| Crystal | Space group | System | Theory | Remark | Result |
|---|---|---|---|---|---|
| ZrMoSe2Te2 | Cm | -1% uniaxial strain along [001] | PBE+D3(BJ) | - | density of states within about 0.2 eV of the Fermi level 0.520 states/eV per atom; energy relative to the unstrained cell 0.710 meV/atom; uniaxial stress, positive in tension -0.944 GPa |
| Mn2N2Ni3Pd3 | P4mm, No. 99 | -1.6% uniaxial strain parallel to [001] | DFT (PBE) | - | density of states within about 0.2 eV of the Fermi level 0.656 states/eV per atom; spin polarisation near the Fermi level -43.53 %; largest spin moment on one atom 4.160 μB; energy relative to the unstrained cell 2.163 meV/atom; uniaxial stress, positive in tension -3.196 GPa |
| tetraindium tritelluride (In4Te3) | R-3m, No. 166 | - | r2SCAN+rVV10+SOC | - | density of states within about 0.2 eV of the Fermi level 0.441 states/eV per atom |
| B2 AuZn | - | +2% (001) biaxial strain | r2SCAN meta-GGA | - | density of states within about 0.2 eV of the Fermi level 0.227 states/eV per atom; mean Fermi velocity 15.32 10⁵ m/s; mean in-plane stress, positive in tension 0.405 GPa |
| Pt2Se6V | C2/m, No. 12 | -4.5% (001) biaxial strain | r2SCAN+rVV10 | - | density of states within about 0.2 eV of the Fermi level 0.409 states/eV per atom; spin polarisation near the Fermi level 51.69 %; largest spin moment on one atom 1.620 μB |
| NaNb2O6Sc | P4/mmm, No. 123 | - | DFT (PBEsol) | - | density of states within about 0.2 eV of the Fermi level 0.519 states/eV per atom |
| MoNbS4 | P-6m2, No. 187 | +1.5% uniaxial strain parallel to [11-20] | GFN1-xTB (tight binding) | - | density of states within about 0.2 eV of the Fermi level 0.750 states/eV per atom; energy relative to the unstrained cell 1.437 meV/atom; uniaxial stress, positive in tension 1.664 GPa |
| CoCu3 | Pmm2, No. 25 | - | WC | - | density of states within about 0.2 eV of the Fermi level 0.837 states/eV per atom; spin polarisation near the Fermi level -54.45 %; largest spin moment on one atom 1.440 μB |
| ordered Hf1.5Zr1.5O | C2, No. 5 | -2% (001) biaxial strain | DFT (PBE) | - | density of states within about 0.2 eV of the Fermi level 0.668 states/eV per atom; energy relative to the unstrained cell 12.01 meV/atom; mean in-plane stress, positive in tension -5.413 GPa |
| CrN2Nb | Pmm2, No. 25 | -1.2% uniaxial strain parallel to [001] | r2SCAN meta-GGA | - | density of states within about 0.2 eV of the Fermi level 0.445 states/eV per atom; mean Fermi velocity 2.820 10⁵ m/s |
| PbSi3 | P-3m1, No. 164 | lattice parameters set to SnSi3 values | r2SCAN meta-GGA | - | density of states within about 0.2 eV of the Fermi level 0.137 states/eV per atom |
| TaWTe8 | P422 | -1.5% uniaxial strain along [001] | PBE+D3(BJ) | - | density of states within about 0.2 eV of the Fermi level 0.431 states/eV per atom; energy relative to the unstrained cell 1.910 meV/atom; uniaxial stress, positive in tension -1.438 GPa |
| Li2AgSn | Fm-3m | - | RPBE | - | density of states within about 0.2 eV of the Fermi level 0.306 states/eV per atom; mean Fermi velocity 10.24 10⁵ m/s; shear modulus (Hill average) 19.04 GPa; Young's modulus (Hill average) 49.01 GPa; elastic constant C11 46.42 GPa; elastic constant C12 34.37 GPa |
| AgCuNi2 | F-43m, No. 216 | - | DFT (PBEsol) | - | density of states within about 0.2 eV of the Fermi level 1.282 states/eV per atom; mean Fermi velocity 1.671 10⁵ m/s; spin polarisation near the Fermi level -40.99 %; largest spin moment on one atom 0.216 μB |
| Mo3Ru5 | Pmm2, No. 25 | +3% biaxial strain parallel to (001), zero out-of-plane strain | r2SCAN meta-GGA | - | density of states within about 0.2 eV of the Fermi level 1.037 states/eV per atom; energy relative to the unstrained cell 50.76 meV/atom; mean in-plane stress, positive in tension 18.00 GPa |
| FeI2 | - | sheet, +1% uniaxial strain along a shortest lattice vector | DFT (PBEsol) | - | density of states within about 0.2 eV of the Fermi level 1.141 states/eV per atom; spin polarisation near the Fermi level -98.01 %; largest spin moment on one atom 3.361 μB; energy relative to the unstrained cell 0.515 meV/atom; uniaxial stress, positive in tension 0.353 N/m |
| AgCuTiW | P4mm, No. 99 | - | DFT (PBEsol) | - | density of states within about 0.2 eV of the Fermi level 0.992 states/eV per atom; mean Fermi velocity 2.667 10⁵ m/s |
| ordered ZrS1.5Se0.5 | P3m1, No. 156 | - | vdW-DF-cx | doubtful | density of states within about 0.2 eV of the Fermi level 0.178 states/eV per atom |
| HfO6RuSr2 | P4/mmm, No. 123 | - | DFT (PBEsol) | doubtful | density of states within about 0.2 eV of the Fermi level 0.433 states/eV per atom; spin polarisation near the Fermi level 6.80 %; largest spin moment on one atom 0.190 μB |
| Mo2RuCo | P3m1 | - | DFT-LDA | doubtful: the average over energy may be far from the value at the Fermi level itself, and can even change the other way | density of states within about 0.2 eV of the Fermi level 1.075 states/eV per atom |
| N2NbRu2 | R3m, No. 160 | lattice parameters set to Hf2NbN2 values | r2SCAN meta-GGA | - | density of states within about 0.2 eV of the Fermi level 0.745 states/eV per atom |
| ordered IrSi0.25Ge0.75 | Pm, No. 6 | lattice parameters set to Ni4SiGe3 values | WC | - | density of states within about 0.2 eV of the Fermi level 0.497 states/eV per atom |
| CGe2Si3 | P3m1, No. 156 | -4.5% (0001) biaxial strain | r2SCAN meta-GGA | - | density of states within about 0.2 eV of the Fermi level 0.223 states/eV per atom |
| Ag3Cu2NiSn2 | Amm2, No. 38 | -2.25% biaxial strain parallel to (010), zero out-of-plane strain | optB88-vdW | - | density of states within about 0.2 eV of the Fermi level 0.412 states/eV per atom; energy relative to the unstrained cell 12.46 meV/atom; mean in-plane stress, positive in tension -5.543 GPa |